Task: estimate the optB88-vdW//rev-vdW-DF2 result for CH3OH* on I-precovered Mo(110), 6.2 I nm⁻² (1.12 nm² of surface per periodic cell) (remark: the same calculation in rev-vdW-DF2 missed its lab check on clean surfaces).
Answer: chemisorption or physisorption energy (negative if bound) -0.58 eV and change in adsorbate binding energy from the clean surface (positive = weakened, negative = strengthened) 0.29 eV

Q: What does LAK on r2SCAN geometries give for an H atom (neighbours Ga at 1.58 Å (which has 3 O), In at 2.23 Å (4 O); nearest O at 2.29 and 2.47 Å) at an O vacancy with one H 3.0 Å away (charge 0; as H on metal; the missing O was bonded to 2 In, 1 Ga and 1 Zn; the metals nearest to the vacant site are In at 2.0 Å, In at 2.1 Å, In at 2.5 Å, Zn at 2.6 Å and Ga at 3.2 Å) in amorphous indium gallium zinc oxide with an atomic ratio of In:Ga:Zn = 3:1:1 (remark: not checked against measurements; a learned potential made the glass; this form is never the stable one in HSE06)?
A: The ¹H a_iso is 45.3 MHz, the principal hyperfine parameter A_ii of ¹H (smallest in magnitude) is 43.6 MHz, the ¹H A-tensor principal value (middle by absolute value) is 45.2 MHz and the ¹H HFCC (largest-magnitude principal component) is 47.2 MHz.

Task: estimate the HSE06 on r2SCAN geometries result for the recoil ejection of SiCl from the surface of slab of Si0.5Ge0.5(100)-(2×1) with one Cl at each end of every surface dimer (outward-normal kick to the whole SiCl group, 2 Si-Si and 1 Si-Ge bonds to the surface, Si 2.10 Å below the highest atom, 1.22 nm² cell, 0 K) (remark: not checked against measurements).
Answer: unrelaxed binding energy of SiCl (cost of removal as a neutral unit, all atoms fixed) 6.05 eV

Task: estimate the PBE0-D3(BJ) on r2SCAN+rVV10 geometries result for the reaction Zn-O + CH3OH → Zn-OCH3 + H-O of one molecule with one Zn-O bond in amorphous-phase InGaZnO4 (one site chosen for a low-lying TS, bond length 1.97 Å, attacked Zn neighbors: 4 O, leaving O neighbors: 2 Zn + 2 In, angles to the bond: 84°, 113°, 166°) (remark: barely checked against measurements; a learned potential made the glass; other bonds change too; probably about 0.2 eV too low, to judge by coupled cluster on molecules; the search is unsure in glasses with a metal; the highest of 2 saddles; a higher saddle may lie on the way).
Answer: relative TS energy ΔE_TS (w.r.t. the gas-phase reactant and guest-free glass) 0.95 eV